Calculated properties

Formula  Space group  Case  Functional  Remark  Result
VCoSi (vanadium cobalt silicide)  No. 166  (11-20) face, slab thickness = 7.5 Å  r2SCAN+rVV10  doubtful  largest local magnetic moment (spin contribution) 2.083 μB
CuFeSb2Te2  No. 26  -  HISS  not the ground state  largest local magnetic moment (spin contribution) 2.892 μB; energy relative to the composition-weighted average of CuSbTe and FeSbTe in their Pnma forms -2.622 meV/atom